Simulation summary

r²SCAN+U run on monoclinic TiFe2BaO6 [#8] (remark: the magnetic order is undecided) finished: largest site-resolved magnetic moment = 3.91 μB, magnetic polarization J = 0.19 T, FM stabilisation energy against the most favourable competing order = -151 meV per magnetic atom